Within r2SCAN, Sb migration by the vacancy mechanism in Ti2AlC (space group P63/mmc) (on Al's site, paired with a vacancy of Al) (remark: not checked against measurements; activation energies built on it missed their lab check) is found to have a migration barrier (within the (001) plane) of 0.93 eV and a top of the highest hop in which the guest moves (above the lowest guest-vacancy pair) of 0.75 eV.
Within RPBE, diffusion of the interstitial Cu along the Σ11 (113)[1-10] symmetric tilt grain boundary in rock-salt TiN (remark: not checked against measurements) is found to have a migration barrier (along [1-10]) of 0.66 eV.